orthorhombic La$_{2}$RhIrSn$_{4}$ [Amm2] / r2SCAN / plasma frequency: 4.28 eV / rms Fermi velocity: 6.39 ×10⁵ m/s / resistivity times mean free path: 17.6 ×10⁻¹⁶ Ω m² / lowest plasma frequency: 2.35 eV / highest plasma frequency: 5.25 eV / resistivity times mean free path along best axis: 11.6 ×10⁻¹⁶ Ω m²
monoclinic C$_{6}$H$_{6}$ClN$_{3}$O$_{2}$ [Pc] / r²SCAN+rVV10 / electrons per atom (filled shells, C 2p): 2.4 / band centre from the valence band top (filled shells, C 2p): -5.59 eV / electrons per atom (filled shells, H 1s): 0.6 / band centre from the valence band top (filled shells, H 1s): -5.94 eV / electrons per atom (filled shells, O 2p): 4.4 / band centre from the valence band top (filled shells, O 2p): -3.80 eV
hieratite (K$_{2}$SiF$_{6}$) / r2SCAN / gap slope with pressure: 220 meV/GPa / computed gap slope with log volume: -5.43 eV / computed least direct gap slope with log volume: -5.43 eV / hydrostatic bulk modulus: 24.7 GPa
monoclinic Rb$_{5}$SrNbP$_{4}$ [Cc] / r²SCAN+rVV10 / formation energy: -0.73 eV per atom
monoclinic Cs$_{3}$LaEr$_{2}$Se$_{6}$ [C2/m] / r²SCAN+rVV10 shifted to the HSE06 gap (remark: 4f levels left out) / onset of direct absorption at 1 per μm: 3.26 eV / computed onset above band gap: 0.57 eV / onset of direct absorption at 10 per μm: 3.41 eV / direct absorption at 589 nm: 0.00 per μm / efficiency of an ideal solar cell 0.5 μm thick by direct absorption: 2.2 %
CsPbNpCl6 [Imma] / r²SCAN+U / field gradient Vzz (Cs): -3.90 ×10²¹ V/m² / field gradient's asymmetry (Cs): 0.22 / quadrupole coupling size (Cs): 0.324 MHz / highest NQR line (Cs): 0.069 MHz / field gradient Vzz (Pb): -13.7 ×10²¹ V/m² / field gradient's asymmetry (Pb): 0.59
Ba2Pd4AuIn3 [P-4m2] / r2SCAN / volume: 24.3 Å³ per atom
Na6CdF8 [Fm-3m] / r2SCAN / nearest neighbours (Cd–F): 2.20 Å / nearest neighbours (Na–F): 2.33 Å
monoclinic Pt$_{8}$GeSi$_{2}$ [C2/m] / r2SCAN / elastic constant (C46): -35.6 GPa
tetragonal LaAgAuAl$_{2}$ [I$\bar{4}$m2] / r2SCAN / width of hyperbolic range: 0.00 eV / mean interband ε2 from 800 to 2500 nm: 27
cubic Pd$_{3}$BBi [Pm$\bar{3}$m] / r2SCAN / nearest neighbours (Pd–B): 2.15 Å / nearest neighbours (Pd–Bi): 3.04 Å
orthorhombic Hf$_{5}$C$_{4}$N [Immm] / r2SCAN / unscreened plasma energy of free electrons: 4.55 eV / least unscreened plasma energy over polarisations: 3.93 eV / lowest plasmon: 21.75 eV / sunlight absorbed by an opaque piece: 56 % / daylight through a 10 nm film: 39 % / width of hyperbolic range: 0.00 eV
tetragonal Yb$_{2}$Pd$_{2}$Cd [P4/mbm] / r2SCAN / nearest neighbours (Pd–Pd): 2.81 Å / nearest neighbours (Yb–Pd): 2.86 Å / nearest neighbours (Pd–Cd): 2.95 Å
cubic Ca$_{6}$PuO$_{8}$ [Fm$\bar{3}$m] / r2SCAN / distance to the next valence band of its spin: 0.33 eV / distance to the valence top of the other spin: 2.42 eV
Ba5Ag2AuO [Cmc21] / r2SCAN / electrons per atom (filled shells, O 2p): 5.3 / band centre from the Fermi level (filled shells, O 2p): -3.71 eV
monoclinic Cu$_{3}$Au$_{2}$Ga$_{2}$ [C2/m] / r2SCAN / states at the Fermi level per eV per atom of its element (Cu 3d): 0.090 / states at the Fermi level per eV per atom of its element (Au 5d): 0.083 / states at the Fermi level per eV per atom of its element (Ga 4s): 0.10 / states at the Fermi level per eV per atom of its element (Ga 4p): 0.34